- zincite (zinc(II) oxide), Ag_{Zn}-Na_{Zn} complex, charge -1, spin 1/2, about Cs symmetry, nucleus: O with 3 Zn at 1.93 to 1.97 Å and 1 Ag at 2.12 Å, 2.12 Å from the atom with the most spin: r²SCAN on HSE06 geometries (remark: sensitive to the k-mesh; in a test radical the isotropic part was over 25% off the all-electron value) isotropic part of the ¹⁷O hyperfine tensor -15.4 MHz, anisotropic ¹⁷O hyperfine coupling constant b (A∥ = a + 2b) -14.7 MHz
- amorphous In-Ga-Zn-O (In:Ga:Zn = 3:1:1), O atom (bonded to 2 In and 1 Ga; 3.56 Å from the defect) at an O vacancy (charge 0; the missing O was bonded to 3 In and 1 Zn; nearest metals In at 1.8 Å, In at 2.1 Å, Zn at 2.4 Å, In at 2.4 Å and Ga at 2.9 Å): r2SCAN meta-GGA (remark: not checked against measurements; a learned potential made the glass; with the core hole its sign may differ) initial-state chemical shift of the O 1s binding energy from its mean in the defect-free film -0.23 eV, initial-state O 1s core-level binding energy shift relative to the same atom in the defect-free structure 0.06 eV
- ruthenium metal in P6₃/mmc, ordered substitutional alloy with Pb occupying 1/16 of the Ru sites, Ru₁₅Pb (P6̄m2), uncharged cell, stretched in the [0001] direction with all other strains free to relax: r2SCAN meta-GGA (remark: not checked against measurements; run without spin, though a magnetic state lies lower at the highest stress; earlier instabilities weren't tested; the pure host has one before its peak) tensile σ_ideal (first true-stress peak) 28.3 GPa, critical engineering strain εc at peak tensile stress 12.5 %, solute-induced relative change in the host's ideal strength in tension -37.8 %
- magnesia in Fm3̄m, Ga_{Mg}-Ga_{Mg} complex, charge 0, atom: O with 4 Mg at 1.96 to 2.23 Å and 2 Ga at 2.00 to 2.39 Å, 2.0 Å from the defect: PBEsol ΔSCF on r²SCAN geometries (remark: such values missed their lab check) O 1s core-level shift relative to the perfect crystal -0.42 eV
- unpassivated (0001) face of hexagonal La₂O₃, ordered monolayer of the amine C12H27N (R-NH2 → RNH2*, R = dodecyl), 4.99 molecules/nm², 2 per cell: rev-vdW-DF2 (remark: this kind of calculation missed its lab check) molecular layer thickness, taken as the vertical distance from the uncoated surface's top atom to the layer's top atom, H not counted 13.7 Å
- indium gallium zinc oxide in R3m, Ca_{Ga} center, ordered structure, -1 charge state: r²SCAN + T-matrix (remark: not checked against measurements; the defect's scattering is probably a little low; a charged defect's resonance can depend on the cell's size; the real, disordered material conducts heat much less well) frequency of the lowest phonon-scattering resonance, sharp or broad, determined from scattering phase shifts 2.4 THz
- rock-salt zirconium mononitride in Fm3̄m, Pt_{Zr} center: RPBE (remark: not checked against measurements) relaxation volume 5.4 Å3, lower bound over defect orientations of the formation energy change per unit tensile biaxial strain in the (001) plane -148 meV/%, biaxial strain coefficient of the defect formation energy ((001) plane, tensile positive), highest value over all orientations -114 meV/%, strain derivative of the defect formation energy for uniaxial stress along [100] (tensile strain positive), minimum over defect orientations -61 meV/%, strain derivative of the defect formation energy for uniaxial stress along [100] (tensile strain positive), maximum over defect orientations -33 meV/%
- the gas-phase dissociation Se(OiPr)2 → Se(OiPr) + OiPr: r²SCAN-D4//ωB97X-D3(BJ) (remark: not checked against measurements) dissociation energy at 0 K 2.31 eV
- gaseous Os2(C5Me5)2H4 in the saturated vapor over solid Os2(C5Me5)2H4, molecular crystal, SG P2/c, 2 f.u./primitive cell: r²SCAN+rVV10//rev-vdW-DF2 (remark: the same calculation in rev-vdW-DF2 missed its lab check on differences between like compounds; melting and decomposition are ignored; a very soft mode may overstate the entropy and pressure) mol. frac. at temp. where VP is 1 Torr 1
- silicon carbide in F4̄3m, N_i at the C-terminated core of the Lomer dislocation, Burgers vector 1/2⟨110⟩, line along ⟨110⟩, glide plane (001), core structure: 5/7 ring, one defect per 12.3 Å of line: HSE06 on r²SCAN geometries (remark: not checked against measurements; the crystal between the cell's cores is strongly sheared) 0/-1 charge-state transition energy in the bulk crystal, away from the dislocation, referenced to the bulk valence band edge 2.20 eV
- zinc-blende InP in F-43m, Si on In's site, charge +1, Td symmetry, local vibrational mode: the 2nd highest of 2 found about its light atoms, 3-fold degenerate, in a phonon gap: RPBE at r²SCAN's lattice (remark: its lab check passed, but had no case like this; further local modes may be missing) harmonic mode frequency ω (64-site supercell, Brillouin zone sampled at one point) 204 cm^-1
- MeOH adsorbed on a free monolayer of MoSe2, non-dissociative adsorption, θ = 0.66 nm⁻²: r²SCAN+rVV10 nearest nonbonded approach of adsorbate O to surface Se 3.30 Å, maximum adsorption-induced C–O bond length change 0.002 Å, maximum adsorption-induced O–H bond length change 0.002 Å, maximum adsorption-induced C–H bond length change 0.001 Å
- amorphous SiO₂ (4.1 F nm⁻²), ligand transfer F* + GaCl3 → Cl* + GaFCl2, which hands Cl to a top Si atom (originally bonded to 3 O and 1 F), 1.45 nm² supercell: rev-vdW-DF2//r²SCAN+rVV10 (remark: r2SCAN+rVV10 missed its lab check on barriers; one patch of a glass that a learned potential made; the surface is metastable, as it has a lower form) intrinsic barrier from the adsorbed state 1.19 eV, relative energy of the transition state, with the separated reactants as zero 0.66 eV, activation energy of the reverse reaction, measured from the adsorbed products 0.48 eV, largest cumulative energy rise from any state to a later one on the reaction and desorption pathway 1.40 eV
- 2H-aluminum nitride, Cd_{Al} center, charge 0, spin 1/2, about C3v symmetry, nucleus: Al with 4 N at 1.89 to 1.90 Å, 2.8 Å from the atom with the most spin: PBEsol on HSE06 geometries ²⁷Al quadrupolar coupling constant 1.57 MHz, Voronoi spin population of the atom -0.001 electrons
- beta-gallium(III) oxide in C2/m, Au_{Ga} center, charge +1, spin 1/2, on the Ga site with 6 O at a mean 2.00 Å, about C1 symmetry, nucleus: O with 2 Ga at 1.84 to 1.93 Å and 1 Au at 2.18 Å, 2.18 Å from the atom with the most spin: r²SCAN on HSE06 geometries ¹⁷O CQ 6.26 MHz, Voronoi spin population of the atom 0.273 electrons
- baddeleyite (zirconium dioxide), Co_{Zr} center, charge +2, spin 5/2, about C1 symmetry, nucleus: Co with 6 O at 1.73 to 2.18 Å, part of the defect and with the most spin: PBEsol on HSE06 geometries (remark: not checked against measurements; a lower, rearranged state exists; the ground state is unsure; another electronic state than HSE06's) e²Qq/h (⁵⁹Co) 63.1 MHz
- Rh(CH₂CHCH₂)(CO)₂* → Rh(CH₂CHCH₂)(CO)* + CO* step on a mixed Al/Rh-terminated RhAl(110) slab carrying 4.0 co-adsorbed C₂H₅ per nm², supercell area of 1.01 nm²: harmonic transition-state theory on r²SCAN+rVV10//rev-vdW-DF2 (remark: the same calculation in rev-vdW-DF2 missed its lab check on clean surfaces' barriers; may be too fast, as any rise to the separated fragments isn't counted) log₁₀ of the reaction probability per gas-surface collision at 300 °C, without blocking by the layer 0.0
- H-capped diamond(111), each top C atom bonded to exactly one H, ordered monolayer of the alkene C20H40 (C-H* + R-CH=CH2 → C-CH2CH2R*, R = octadecyl), 5.21 molecules/nm², 2 per cell: rev-vdW-DF2 (remark: this kind of calculation missed its lab check; such tilts were far too large) mean θ_tilt (tail axis to surface normal) 24.5 degrees
- bare Mo(110), C atom (in C6H5S; bonded to H and 2 C, and to Mo of the surface; C-C 1.43 to 1.46 Å, C-surface Mo 2.23 Å; one of 2 alike) of reacted PhSH (split into C6H5S (on Mo) and H (on Mo)), coverage 0.89 per nm²: r²SCAN ΔSCF on r²SCAN+rVV10 geometries (remark: not checked against measurements; other products may be lower) core-level C 1s binding-energy shift (relative to C bonded to H and 2 C in gaseous PhSH, C-C 1.39 Å, the higher in binding energy of 2 such, after adding the adsorbate-free surface's work function) -1.71 eV, initial-state part of the C 1s shift (relative to C bonded to H and 2 C in gaseous PhSH, C-C 1.39 Å, the higher in binding energy of 2 such, after adding the adsorbate-free surface's work function) 1.08 eV, final-state (screening) part of the C 1s shift (relative to C bonded to H and 2 C in gaseous PhSH, C-C 1.39 Å, the higher in binding energy of 2 such, after adding the adsorbate-free surface's work function) -2.79 eV
- HZO in Pc, Si_{Hf} center, total magnetic moment 0 μB for q = 0 and 1 μB for q = -1, metastable configuration at q = -1: r2SCAN meta-GGA (remark: it has rearranged away from the named sites; the host also self-traps holes; such values missed their lab check) spectral width of the emission at T = 0 K (h⁺ capture, initial q = -1) 0.54 eV
- gaseous Co(NH2)Cp: ωB97X-D3(BJ) magnitude of the dipole moment 0.69 D
- amorphous In-Ga-Zn-O (In:Ga:Zn = 3:1:2), H atom (neighbours In at 1.79 Å (which has 4 O), Zn at 2.12 Å (4 O); nearest O at 2.37 and 2.58 Å) at an O vacancy with one H 2.7 Å away (charge 0; as H on metal; the missing O was bonded to 1 In, 1 Ga and 2 Zn; the metals nearest to the vacant site are Ga at 1.7 Å, In at 2.0 Å, Zn at 2.8 Å, Zn at 3.0 Å and Zn at 3.0 Å): r2SCAN meta-GGA (remark: not checked against measurements; a learned potential made the glass; it may ionize in a larger cell; this form is never the stable one in HSE06) ¹H isotropic hyperfine coupling constant 112 MHz, A_min(¹H) (hyperfine principal value of smallest magnitude) 111 MHz, intermediate-magnitude principal value of the ¹H hyperfine tensor 112 MHz, largest-magnitude principal value of the ¹H hyperfine tensor 113 MHz
- unpassivated TiN(100) surface, reaction SiCl4 → SiCl3* + Cl* (dissociative adsorption), 1.16 nm² supercell: r²SCAN+rVV10 (remark: this method missed its lab check on barriers) forward reaction barrier from the adsorbed state 0.25 eV, ΔE‡ measured from the infinitely separated reactants -1.93 eV, activation energy of the reverse reaction 0.52 eV
- adsorbed CH₃OH → adsorbed CH₃O + adsorbed H on Rh(111) bearing 2.5 Me-amd ligands per nm², 1.57 nm² cell, Me-amd: N,N'-dimethylacetamidinate: harmonic transition-state theory on optB88-vdW//rev-vdW-DF2 (remark: the same calculation in rev-vdW-DF2 missed its lab check on clean surfaces' barriers) log10 of the forward rate constant in s⁻¹ at 200 °C 4.8, log10 of the forward rate constant in s⁻¹ at 300 °C 6.0, log10 of the forward rate constant in s⁻¹ at 400 °C 6.8, common logarithm of the rate constant of the back reaction in s⁻¹ per site, at 300 °C and unit coverages 6.7
- solid Ni(C12H15N2Si)2 (C12H15N2Si has SMILES C[Si](C)(C)[N-]c1cccc2cccnc12), molecular crystal, SG C2/c, 4 f.u./primitive cell: r²SCAN-D4//rev-vdW-DF2 (remark: the same calculation in rev-vdW-DF2 missed its lab check on differences between like compounds) energy of sublimation in the static-lattice approximation 153.2 kJ mol⁻¹, enthalpy of sublimation at 298 K, estimated as the static sublimation energy minus 2RT 148.2 kJ mol⁻¹, D4 London dispersion contribution to the sublimation energy (no vibrations) 106.3 kJ mol⁻¹
- rock-salt phase of AlN containing 4.17 at.% Si (cation basis) and 4.17 at.% C (anion basis), no applied stress, one SQS realization with cell contents Al₄₆Si₂C₂N₄₆: HSE06 on r²SCAN+rVV10 geometries (remark: not checked against measurements) ΔEv relative to wurtzite (anion alignment) 0.54 eV, LUMO level relative to the wurtzite phase's LUMO, aligned at the anions 0.51 eV
- cubic yttria, Al_{Y}-N_{O} complex, charge 0, spin 1/2, on the Y site with 6 O at a mean 2.28 Å, about C1 symmetry, nucleus: Al with 3 O at 1.84 to 1.88 Å and 1 N at 1.95 Å, part of the defect, 1.95 Å from the atom with the most spin: HSE06 hybrid DFT (remark: the isotropic part lacks core polarization) ²⁷Al isotropic hyperfine coupling constant -35.3 MHz, b(²⁷Al) = (A∥ − A_iso)/2 -0.69 MHz
- bare (1̄11) surface of monoclinic HfO₂, C atom (bonded to 3 H and Al, and to Hf of the surface) of intact adsorbed AlMe2(OiPr), at a coverage of 0.76/nm²: r²SCAN+rVV10 length of the shortest carbon–hydrogen bond 1.09 Å, C-H bond length (max) 1.10 Å, C-Al bond distance 2.02 Å, length of the C-Hf bond to the substrate 2.83 Å, height h above the top non-H atom of the adsorbate-free slab 1.9 Å
- α-gallium(III) nitride, Cd_{Ga}-Mg_{Ga} complex, ground-state structure at each charge state q: HSE06 hybrid DFT (remark: not checked against measurements) E(-/0) - E_VBM 0.42 eV, shift per unit pressure of the (0/-1) defect level measured from the valence band edge, ET − EV 0 meV/GPa, d[EC − ε(0/-1)]/dP 39 meV/GPa
- beta-Si3N4 in P63/m, Mg on Si's site, charge -2: HSE06 (partly with r²SCAN force constants) + T-matrix (remark: not checked against measurements; the defect's scattering is probably a little low; a charged defect's resonance can depend on the cell's size; this method makes the pure crystal's conductivity far too high) frequency of the lowest phonon-scattering resonance, sharp or broad, determined from scattering phase shifts 6.6 THz
- amorphous In-Ga-Zn-O (In:Ga:Zn = 2:1:3), Zn atom (bonded to 4 O; to 5 O without the defect; 2.00 Å from the defect) at an O vacancy holding one H (charge -1; as H on metal; the missing O was bonded to 1 In and 3 Zn; nearest metals In at 1.6 Å, Zn at 2.0 Å, Zn at 2.0 Å, Zn at 2.2 Å and Zn at 3.1 Å): r2SCAN meta-GGA (remark: not checked against measurements; a learned potential made the glass; it may ionize in a larger cell; metals trap two of the electrons, and in HSE06 such forms are almost never as stable as charge +1; without the cell's charged background, about 0.2 eV higher per unit of positive charge; with the core hole its sign may differ) initial-state chemical shift of the Zn 1s binding energy from its mean in the defect-free film 0.57 eV, initial-state Zn 1s core-level binding energy shift relative to the same atom in the defect-free structure 0.61 eV
- rutile GeO2 in P42/mnm, Pt on Ge's site, charge +1, spin 1/2, about D2h symmetry, nucleus: Ge with 6 O at 1.85 to 1.92 Å, 2.94 Å from the atom with the most spin, mean of 2 alike: HSE06 hybrid DFT (remark: the isotropic part lacks core polarization) isotropic ⁷³Ge hyperfine constant 1.98 MHz, anisotropic ⁷³Ge hyperfine coupling constant b (A∥ = a + 2b) -0.04 MHz